Simulation summary

Task: estimate the RPBE//r2SCAN+rVV10 result for the reaction Ru(tmm)(CO)3 → C7H5O3Ru* + H* (by C-H scission, on the surface's metal atoms; Ru(tmm)(CO)3 = tricarbonyl(trimethylenemethane)ruthenium) on Mo(110), with half a layer of O in threefold hollows (2×1) (1.12 nm² cell) (remark: not checked against measurements).
Answer: energy of the adsorbed products relative to the separated reactants 1.20 eV

Task: estimate the ωB97M-V//r2SCAN+rVV10 result for the reaction Ru(Et-chd)* + H2 → Ru(H2)* + Et-chd (with the co-reactant's H-H bond parted) on amorphous Ta2O5 with 4.7 OH per nm², carrying the product of Ru(PhEt)(Et-chd) → RuC8H12* + C8H10* (and then C8H10 leaves to the gas) (1.27 nm² cell) (remark: not checked against measurements; its electronic state is in doubt; one patch of a glass that a learned potential made; the precursor's own reaction is doubtful; the slab has a lower form).
Answer: overall energy change of reaction from isolated reactants to isolated products 0.90 eV

Task: estimate the optB88-vdW//r2SCAN+rVV10 result for the reaction ZrCp(NMe2)3 → C11H22N3Zr* + H* (by C-H scission, with the H going to the surface's N; ZrCp(NMe2)3 = (cyclopentadienyl)tris(dimethylamido)zirconium) on bare TiN(100) (1.16 nm² cell) (remark: not checked against measurements).
Answer: energy of the adsorbed products relative to the separated reactants, with surface annealing -1.14 eV

Q: What does r2SCAN+rVV10 give for the reaction O-H* + Cu(dmap)2 → O-Cu(dmap)* + Hdmap (Cu(dmap)2 = bis(1-dimethylamino-2-propoxo)copper) on methyl-terminated amorphous SiO2 with residual OH (2.8 Si-CH3 and 1.4 OH per nm²), a model of SiOCH (1.45 nm² cell) (remark: not checked against measurements; one patch of a glass that a learned potential made; the slab may have a lower form)?
A: The energy of the adsorbed products relative to the separated reactants is -1.12 eV, the overall energy change of reaction from isolated reactants to isolated products is 0.06 eV and the desorption energy of the gaseous by-product is 1.18 eV.

Q: What does rev-vdW-DF2//r2SCAN+rVV10 give for the reaction [C4H9S]* + MoO2Cl2 → Cl* + [C4H9S]MoO2Cl at a full inhibitor layer of butanethiol (bound by BuSH + OH* → C4H9S* + H2O; 3.8 per nm²) on HfO2(-111) (monoclinic, hydroxylated, terminal OH 2.3/nm², bridging OH 2.3/nm²) (1.31 nm² cell) (remark: not checked against measurements)?
A: The overall energy change of reaction from isolated reactants to isolated products is 0.41 eV.

Q: What does optB88-vdW//r2SCAN+rVV10 give for the reaction Ge-H* + B2H6 → Ge-B2H5* + H2 on 2×1-reconstructed Ge(100) with both atoms of each dimer terminated by one H apiece (1.28 nm² cell) (remark: not checked against measurements; other bonds change too)?
A: The energy of the adsorbed products relative to the separated reactants is -0.22 eV, the overall energy change of reaction from isolated reactants to isolated products is -0.15 eV and the desorption energy of the gaseous by-product is 0.07 eV.

Task: estimate the optB88-vdW//r2SCAN+rVV10 result for the reaction BuSH → SBu* + H* (by S-H scission, with the H going to the surface's N; BuSH = butanethiol) on bare c-TaN(100) (distorted) (1.54 nm² cell) (remark: not checked against measurements; a structure isn't fully relaxed; its electronic state is in doubt; the ideal slab's distortion is peculiar to this cell).
Answer: energy of the adsorbed products relative to the separated reactants -1.34 eV

Q: What does r2SCAN+rVV10 give for the reaction O-H* + Ru(tmm)(CO)3 → O-Ru(CO)3(tmm·H)* (Ru(tmm)(CO)3 = tricarbonyl(trimethylenemethane)ruthenium) at a full inhibitor layer of pyridine (bound by pyridine → pyridine*; 1.9 per nm²), less one molecule per cell, on disordered RuO2 layer on Ru(0001), with 3.8 OH per nm² (a model of ruthenium's native oxide) (1.57 nm² cell) (remark: not checked against measurements; its electronic state is in doubt; one patch of a glass that a learned potential made; other bonds change too)?
A: The energy of the adsorbed products relative to the separated reactants is -1.18 eV.